Computed values

With PBE, we obtain for the AgAlSSe (010) surface (space group Cc) (thickness t = 12.5 Å) an ionization energy of 5.8 eV.